DFT results

We ran r2SCAN on Hf$_4$C$_3$N in R$\bar{3}$m, No. 166 and found that its formation enthalpy is -1.34 eV atom⁻¹. We ran r2SCAN on HfTaSi in Ima2 and found that its formation enthalpy is -0.69 eV atom⁻¹. We ran r2SCAN on InAl3SbAs3 in R3m and found that its formation enthalpy is -0.45 eV atom⁻¹. When ZrNbAs in Pnma, No. 62 is calculated with r2SCAN, the formation enthalpy is -0.99 eV atom⁻¹.